Calculated properties

GGA-PBEsol run on SrRaSTe in R3m, +1% uniaxial strain along [0001] finished: V/N = 35.4 Å³ per atom